First-principles data

Within r²SCAN, a neutral V_Ba center in Ba3Nb2O2(PO4)4 (P-1) is found to have a change in total cell magnetization due to one vacancy of 1.99 μB.

A neutral Zn vacancy in ZnIn2Te4 (I-4) was studied in r2SCAN+rVV10, where its change in total cell magnetization due to one vacancy equals 0.00 μB.

Within r²SCAN, a neutral S vacancy in BaGa2GeS6 (P1) is found to have a change in total cell magnetization due to one vacancy of 0.00 μB.

Within DFT-LDA, a neutral In vacancy in beta-InSe (P63/mmc) is found to have a change in total cell magnetization due to one vacancy of 0.00 μB.